First-principles data

Crystal, Case, Theory, Remark, Result
dried a-SiO₂ slab with a free OH coverage of 1.4 nm⁻² and strained Si exposed at the surface, "O atom (bonded to C and Si, and to Si of the surface; O-C 1.43 Å, O-Si 1.85 Å, O-surface Si 1.87 Å) of intact adsorbed Si(nPr)(OMe)3, coverage = 0.69/nm2", r²SCAN ΔSCF on r²SCAN+rVV10 geometries, "not checked against measurements; one small patch, and a learned potential made the glass; the surface is metastable, as it has a lower form", core-level O 1s binding-energy shift (relative to O bonded to C and Si in gaseous Si(nPr)(OMe)3) 1.23 eV; initial-state part of the O 1s shift (relative to O bonded to C and Si in gaseous Si(nPr)(OMe)3) 2.25 eV; final-state (screening) part of the O 1s shift (relative to O bonded to C and Si in gaseous Si(nPr)(OMe)3) -1.02 eV
bare Ir(111), "O atom (bonded to H and C, and to Ir of the surface; donating an H bond to O) of intact adsorbed acetylacetone (enol), coverage 0.98 per nm²", PBEsol ΔSCF on r²SCAN+rVV10 geometries, not checked against measurements, "core-level O 1s binding-energy shift (relative to O bonded to H and C in gaseous Hacac, after adding the adsorbate-free surface's work function) -0.93 eV"
"amorphous mixed oxide of indium, gallium and zinc in the atomic proportions 4:1:1", O atom (of those within 4 Å) whose 1s level changes most at an O vacancy (charge 0), LAK ΔSCF on r²SCAN geometries, not checked against measurements; a learned potential made the glass; some sites may ionize in a larger cell; some sites aren't minima in HSE06; some sites include a lasting rearrangement of the glass, "ΔE_B(O 1s) relative to the O average in the defect-free film (mean of 12 sites) 0.09 eV; shift in O 1s core-electron binding energy (ΔCEBE) from the O average of the film without defects, minimum of 12 sites -0.82 eV; XPS binding-energy shift of O 1s from the oxygen average in the defect-free film (highest value among 12 sites) 0.82 eV; 1σ spread of the O 1s core-level binding-energy shift over 12 sites 0.42 eV"
amorphous Ga-Zn oxide (Ga:Zn = 1:1), "O atom (neighbours Ga at 1.84 Å (which has 4 O), Ga at 1.96 Å (5 O), Zn at 2.02 Å (4 O); 1.92 Å from the defect) at an O vacancy (charge +2; the missing O was bonded to 2 Ga and 1 Zn; nearest metals Ga at 1.9 Å, Ga at 2.0 Å, Zn at 2.2 Å, Zn at 3.1 Å and Ga at 3.2 Å)", HSE06 ΔSCF on r²SCAN geometries, "not checked against measurements; a learned potential made the glass; without the cell's charged background, about 0.2 eV higher per unit of positive charge", O 1s core-level shift (CLS) from the mean O binding energy in the pristine film 0.29 eV
ZrO₂/SiO₂ on a (001)-oriented silicon substrate, O atom (bonded to 1 Si at 1.61 Å and 2 Zr at 2.11 to 2.27 Å; 0.4 Å into the amorphous SiO2 from the SiO2/ZrO2 interface nearest the channel's lower face) in a stack, PBEsol ΔSCF on HSE06 geometries, atoms' shifts narrowly missed their lab check; one small model of the interface, O 1s core-level shift (CLS) from the average BE inside the amorphous SiO₂ covering the channel's upper face -0.53 eV; initial-state contribution to the O 1s core-level shift relative to the mean line position inside the amorphous SiO₂ on the upper face of the channel 0.16 eV; core-hole screening component of the oxygen 1s XPS shift from the mean peak position inside the amorphous SiO₂ covering the channel's top face -0.69 eV
amorphous InGaZnO₄ with a low mass density of 5.53 g cm⁻³, "O atom (of a hydroxyl; neighbours Zn at 2.02 Å (which has 4 O), Zn at 2.06 Å (4 O), Zn at 2.10 Å (4 O); H at 0.972 Å; 0.97 Å from the defect) at interstitial H (charge -1; as a hydroxyl; nearest metals Zn at 2.4 Å, Zn at 2.5 Å, Zn at 2.6 Å, In at 3.3 Å and Ga at 3.4 Å)", r²SCAN ΔSCF, "a learned potential made the glass; it may ionize in a larger cell; metals trap two of the electrons, and in HSE06 such forms are almost never as stable as charge +1; includes a lasting rearrangement of the glass; without the cell's charged background, about 0.2 eV higher per unit of positive charge", O 1s core-level shift (CLS) from the mean O binding energy in the pristine film 2.42 eV
corundum (aluminium oxide), "Al self-interstitial, charge -1, atom: O with 4 Al at 1.82 to 1.95 Å and 2 O at 2.32 to 2.38 Å, 1.9 Å from the defect", HSE06 ΔSCF on r²SCAN geometries, such values missed their lab check, O 1s binding energy shift with respect to the pristine bulk -1.38 eV
non-crystalline Al₂O₃ layer over a non-crystalline InGaZnO₄ underlayer, O atom (bonded to 3 Al at 1.77 to 1.80 Å; 2.7 Å from the defect's centre; 1.5 Å into the amorphous Al2O3 from the interface) at an O vacancy with added N (charge +1; 0.1 Å into the amorphous InGaZnO4 from the interface) in a stack, r²SCAN ΔSCF on HSE06 geometries, atoms' shifts narrowly missed their lab check; one small model of the interface; includes a wider rearrangement of the stack, O 1s BE shift vs. the same atom without the defect 0.52 eV
"amorphous mixed oxide of indium, gallium and zinc in the atomic proportions 5:1:3", "O atom (neighbours Ga at 1.89 Å (which has 4 O), Zn at 2.02 Å (4 O), In at 2.24 Å (6 O), In at 2.35 Å (5 O); 3.54 Å from the defect) at an O vacancy holding one H (charge +1; as H on metal; the missing O was bonded to 3 In and 1 Zn; nearest metals Zn at 1.6 Å, In at 2.1 Å, In at 2.6 Å, Zn at 3.0 Å and In at 3.0 Å)", r²SCAN ΔSCF, "not checked against measurements; a learned potential made the glass; without the cell's charged background, about 0.2 eV higher per unit of positive charge", O 1s core-level shift (CLS) from the mean O binding energy in the pristine film 0.09 eV
Al₂O₃/Ge(001) interface, O atom (bonded to 3 Al at 1.77 to 1.88 Å; 6.0 Å into the amorphous Al2O3 from the interface) in a stack, PBEsol ΔSCF on HSE06 geometries, atoms' shifts narrowly missed their lab check; one small model of the interface, "O 1s binding energy shift relative to the average inside the amorphous Al₂O₃ 0.44 eV; O 1s binding-energy shift in the initial-state approximation, referenced to the mean line inside the amorphous Al₂O₃ layer 0.38 eV; core-hole screening contribution to the O 1s shift with respect to the average line in the interior of the amorphous Al₂O₃ 0.06 eV"
"monoclinic HfO₂(010) slab contacted on both sides by TiN(001), with a surplus of 3.7 O atoms nm⁻²", O atom (bonded to 2 Hf at 2.08 to 2.14 Å and 1 Ti at 2.08 Å; 2.5 Å from the defect's centre; 2.0 Å into the monoclinic HfO2(010) from the electrode's outer plane) at an O vacancy (2.0 Å into the monoclinic HfO2(010) from the electrode's outer plane) in a stack, r²SCAN ΔSCF, atoms' shifts narrowly missed their lab check; one small model of the interface; a lower structure may be missing; the shift's zero is unsure by a few tenths of an eV, oxygen 1s core-electron binding energy relative to its average between 3 and 5.5 Å from the metal in defect-free monoclinic HfO₂(010) -0.43 eV
model 2 of the amorphous SiO₂/amorphous InGaZnO₄ heterostructure, "O atom (bonded to 1 H at 0.99 Å, 1 Zn at 1.94 Å and 2 In at 2.15 to 2.35 Å; bonded to the added H; 4.8 Å into the amorphous InGaZnO4 from the interface) at Mg on Ga's site with added H (charge 0; 4.3 Å into the amorphous InGaZnO4 from the interface) in a stack", HSE06 ΔSCF, atoms' shifts narrowly missed their lab check; one small model of the interface, O 1s binding energy shift relative to the average inside the defect-free amorphous InGaZnO₄ 1.85 eV